First-principles data

According to r2SCAN+rVV10, BeMgTe₂ (Pmn2₁) has a mh* along a of 0.24 mₑ, a hole mass parallel to the c-axis of 1.0 mₑ and a hole eff. mass (b direction) of 10 mₑ.

According to r2SCAN, Ti₂Mg₃O₇ (Cmc2₁) has a mh* along a of 0.89 mₑ, a hole eff. mass (b direction) of 3.5 mₑ and a hole mass parallel to the c-axis of 8.1 mₑ.

According to r2SCAN, Zn₂SrNa₂O₄ (C2/m) has a m* of holes at 15° from the a-axis of 2.1 mₑ, a hole eff. mass (b direction) of 3.9 mₑ and a hole effective mass at 15° from the c* axis of 4.5 mₑ.

According to r2SCAN+rVV10, C₁₆H₃₈Cl₂CuN₆O₈ (P1̄) has an effective mass of holes in the [110] direction of 34 mₑ.

At the r2SCAN+rVV10 level, C36H24N6O8S4Zn2 (P-1) shows a mh* along a of 4.1 mₑ.

According to r2SCAN, La2ZnRuO6 (R-3) has a mh* (ab plane) of 12 mₑ and a hole mass parallel to the c-axis of 3.2 mₑ.

At the r2SCAN+rVV10 level, YFrPo₂ (P6₃/mmc) shows a mh* (ab plane) of 0.39 mₑ.

According to r2SCAN+rVV10, PaBi₂NaS₆ (R3) has a mh* (ab plane) of 0.71 mₑ and a hole mass parallel to the c-axis of 1.1 mₑ.

According to r2SCAN+rVV10, TmRbSeS (R3m) has a mh* (ab plane) of 0.55 mₑ and a hole mass parallel to the c-axis of 4.5 mₑ.

According to r2SCAN+rVV10, CsAuUTe3 (Cmcm) has a hole mass parallel to the c-axis of 2.6 mₑ and a mh* along a of 4.4 mₑ.

According to r2SCAN, Ca4Si2O7F2 (P21/c) has a m* of holes at 7° from the a-axis of 2.9 mₑ and a hole effective mass at 7° from the c* axis of 19 mₑ.

At the r2SCAN+rVV10 level, Bi2Se4Cl7 (P-1) shows an effective mass of holes in a direction inclined at 5° to [101̄] of 3.0 mₑ, a mh* (6° from b*) of 11 mₑ and an effective mass of holes in a direction inclined at 14° to [101] of 33 mₑ.

At the r2SCAN level, 24R-SiC (R3m) shows a mh* (ab plane) of 1.1 mₑ and a hole mass parallel to the c-axis of 1.8 mₑ. As measured, SiC (4H, P63mc) has a hole mass of 0.66 m_e (in the basal plane) and a hole mass of 1.75 m_e (along c, 298 K).

According to r2SCAN+rVV10, C12H8P8 (P-1) has a m* of holes at 8° from the a-axis of 1.7 mₑ, a hole effective mass at 7° from the c* axis of 3.9 mₑ and a mh* (5° from b*) of 10 mₑ.

According to r2SCAN, ScCuS₂ (P3m1) has a mh* (ab plane) of 0.78 mₑ and a hole mass parallel to the c-axis of 0.88 mₑ.

At the r2SCAN+rVV10 level, Si₂PoSe₃ (Cm) shows an effective mass of holes in a direction inclined at 17° to [101̄] of 1.0 mₑ, a hole eff. mass (b direction) of 1.4 mₑ and an effective mass of holes in a direction inclined at 19° to [101] of 4.2 mₑ.